Computed values

With an independent-particle absorption spectrum (r²SCAN+rVV10, shifted to HSE06's gap), we obtain for SrSn2S3 (Imm2) a theoretical height of the onset of absorption above the band gap of 0.00 eV, a birefringence at 589 nm of 0.389 and a refractive index at 589 nm of 4.24.

Calculations on LiLuMg18Se16S4 (P3m1) (gap: G0W0, wavelength: 490, thickness: 500) with an independent-particle absorption spectrum (r²SCAN, shifted to G0W0's gap) yield a theoretical height of the onset of absorption above the band gap of 2.89 eV, a refractive index at 490 nm of 2.38 and a birefringence at 490 nm of 0.007.

Calculations on Cd2GeAs4 (Pnma) with an independent-particle absorption spectrum (r²SCAN+rVV10, shifted to HSE06's gap) yield a theoretical height of the onset of absorption above the band gap of 0.28 eV, a birefringence at 589 nm of 0.719 and a refractive index at 589 nm of 4.30.

With an independent-particle absorption spectrum (r²SCAN+rVV10, shifted to HSE06's gap), we obtain for CsGaSnS4 (P2/c) a theoretical height of the onset of absorption above the band gap of 0.37 eV, a birefringence at 589 nm of 0.035 and a refractive index at 589 nm of 2.17.